Simulation summary

r²SCAN+U gives triclinic lithium protactinium plutonium chloride Li₂PaPuCl₈ (space group P1̄) an average Bader volume per Li atom of 3.7 Å³, an average Bader volume per Pa atom of 20.8 Å³, an average Bader volume per Pu atom of 23.1 Å³ and an average Bader volume per Cl atom of 36.1 Å³.

r²SCAN+rVV10 gives Ca3Ce2ThAs6 (space group C2/m) an average Bader volume per Ca atom of 14.4 Å³, an average Bader volume per Ce atom of 20.4 Å³, an average Bader volume per Th atom of 22.9 Å³ and an average Bader volume per As atom of 35.4 Å³.

r2SCAN gives trigonal SrSn(AsO₄)₂ (space group P3̄) an average Bader volume per Sr atom of 18.1 Å³, an average Bader volume per Sn atom of 9.6 Å³, an average Bader volume per As atom of 7.7 Å³ and an average Bader volume per O atom of 15.3 Å³.

r²SCAN+U gives Rb3BaPu2O9 (space group Cm) an average Bader volume per Rb atom of 24.6 Å³, an average Bader volume per Ba atom of 23.4 Å³, an average Bader volume per Pu atom of 13.8 Å³ and an average Bader volume per O atom of 15.7 Å³.

r2SCAN predicts that ternary skutterudite Ge₃Ir₂Se₃ has an average Bader volume per Ge atom of 16.4 Å³, an average Bader volume per Ir atom of 20.2 Å³ and an average Bader volume per Se atom of 22.9 Å³.

r²SCAN+rVV10 gives orthorhombic barium lanthanum telluride Ba₃LaTe₄ (space group Cmmm) an average Bader volume per Ba atom of 29.4 Å³, an average Bader volume per La atom of 25.8 Å³ and an average Bader volume per Te atom of 51.8 Å³.

r2SCAN gives monoclinic Sc-Zr-Au compound ScZr₅Au₆ (space group Cm) an average Bader volume per Sc atom of 10.2 Å³, an average Bader volume per Zr atom of 15.3 Å³ and an average Bader volume per Au atom of 25.1 Å³.

r2SCAN gives bcc Fe (space group Im3̄m) an average Bader volume per Fe atom of 11.8 Å³.

r²SCAN+U gives trigonal francium aluminum chromium oxide FrAlCr₂O₈ (space group P3̄m1) an average Bader volume per Fr atom of 38.5 Å³, an average Bader volume per Al atom of 3.2 Å³, an average Bader volume per Cr atom of 7.3 Å³ and an average Bader volume per O atom of 16.7 Å³.

r2SCAN gives trigonal ruthenium copper antimonide Ru₆Cu₃Sb₈ (space group P3̄m1) an average Bader volume per Ru atom of 17.2 Å³, an average Bader volume per Cu atom of 12.8 Å³ and an average Bader volume per Sb atom of 22.0 Å³.

r²SCAN+rVV10 predicts that cubic Rb₂SnI₆ has an average Bader volume per Rb atom of 32.1 Å³, an average Bader volume per Sn atom of 17.6 Å³ and an average Bader volume per I atom of 49.8 Å³.

r2SCAN predicts that Ti2Ta5Nb5 (space group C2/m) has an average Bader volume per Ti atom of 12.0 Å³, an average Bader volume per Ta atom of 19.9 Å³ and an average Bader volume per Nb atom of 18.3 Å³.

r2SCAN predicts that Mg3Mn2Al18 (space group Fd-3m) has an average Bader volume per Mg atom of 7.0 Å³, an average Bader volume per Mn atom of 20.6 Å³ and an average Bader volume per Al atom of 17.2 Å³.

r²SCAN+rVV10 predicts that tetragonal radium lanthanum zinc sulfide RaLa₂ZnS₅ (space group I4/mcm) has an average Bader volume per Ra atom of 29.3 Å³, an average Bader volume per La atom of 20.3 Å³, an average Bader volume per Zn atom of 12.5 Å³ and an average Bader volume per S atom of 27.5 Å³.

r²SCAN+U predicts that monoclinic barium cobalt fluoride Ba₂CoF₆ (space group C2/m) has an average Bader volume per Ba atom of 23.3 Å³, an average Bader volume per Co atom of 8.4 Å³ and an average Bader volume per F atom of 14.2 Å³.

r2SCAN gives TlHF3 (space group C2/c) an average Bader volume per Tl atom of 21.9 Å³, an average Bader volume per H atom of 0.8 Å³ and an average Bader volume per F atom of 14.4 Å³.